formula, symmetry, case, theory, remark, result
AuAlGa, F-43m, -, PET-MAD-S 1.6 (machine-learned potential), -, average volume per atom 18 Å^3/atom
Sc2TiSiO7, Cm, -, revTPSS, doubtful, reciprocal of the direction-averaged inverse hole effective mass 4.629 mₑ
In2NAs, P3m1, -, DFT-PBEsol, -, average volume per atom 21 Å^3/atom
ruthenium diboride(100) slab, Pmmn, film thickness 4.3 Å, DFT (LDA), doubtful: it includes the strain energy of another functional's geometry, surface energy γ 3.2 J/m²